Simulation summary

r2SCAN shifted to the HSE06 gap predicts that LiCmSe<sub>2</sub> (#141) has a n<sub>o</sub>(589 nm) of 2.83 and a refractive index n in the crystallographic c direction at λ = 589 nm of 2.77.
r2SCAN+U+rVV10 gives Cs3MnCl5 (I4/mcm) a principal component of the electric field gradient at the manganese site of -0.73 ×10²¹ V/m², a η<sub>Q</sub>(Mn) of 0.00, an unsigned quadrupole coupling constant (QCC) of Mn of 5.82 MHz and a frequency of the uppermost Mn NQR line of 1.75 MHz.
HSE06 gives CmAt<sub>2</sub> (#160) a theoretical minimum direct energy gap of 1.60 eV and a theoretical band-gap energy (incl. SOC) of 0.63 eV.
r²SCAN predicts that Re4Al11 (P-1) has a reflectivity (450 nm) of 48 %, a reflectivity (550 nm) of 47 %, a reflectivity (633 nm) of 45 % and a reflectivity (650 nm) of 45 %.
r²SCAN predicts that Ca<sub>3</sub>Cu<sub>2</sub>Si<sub>3</sub> (#63) has an atomic volume of 20.9 A^3/atom.
r2SCAN+rVV10 gives CaZnAsI (#166) a m<sub>h</sub>* (ab plane) of 0.48 m0 and a hole effective mass along the c axis of 38 m0.
r²SCAN predicts that Sc<sub>2</sub>Ru<sub>2</sub>C<sub>3</sub> (#12) has a modulus of rigidity of 91.7 GPa, a Young's modulus of elasticity of 235 GPa, a Poisson ratio (ν) of 0.28, a mass density of 6.20 g/cm3, a B of 175 GPa and an A<sub>U</sub> of 0.72.
r²SCAN predicts that Li<sub>5</sub>AlSi<sub>2</sub>O<sub>8</sub> (#5) has an Al 3p orbital occupancy per atom of 0.7, an Al 3p-band center vs. VBM (occupied states) of -4.29 eV, a Si 3p orbital occupancy per atom of 0.9, a Si 3p-band center vs. VBM (occupied states) of -3.80 eV, an O 2p orbital occupancy per atom of 5.3 and an O 2p-band center vs. VBM (occupied states) of -2.31 eV.
r²SCAN predicts that Mg<sub>6</sub>InGa<sub>6</sub> (#71) has an atomic volume of 19.9 A^3/atom.
r²SCAN gives Ag2Au2Sn (P4/mbm) an ε″ (interband, 3 eV) of 6.0 and an ε″ (interband, 5 eV) of 4.3.
HSE06 predicts that Sr<sub>2</sub>La<sub>2</sub>MgTi<sub>3</sub>O<sub>12</sub> (#14) has a theoretical minimum direct energy gap of 3.29 eV and a theoretical band-gap energy (incl. SOC) of 3.28 eV.
r2SCAN shifted to the HSE06 gap + spin-orbit coupling gives NaAcPo<sub>2</sub> (#166) a long-wavelength refractive index of 2.82, an electronic dielectric constant of 7.98, a refractive index at 589 nm of 3.80, a zero-frequency electronic birefringence Δn(0) of 0.158, a Δn at 589 nm of 0.844 and a direct-transition absorption onset at α = 1 × 10⁴ cm⁻¹ of 1.71 eV.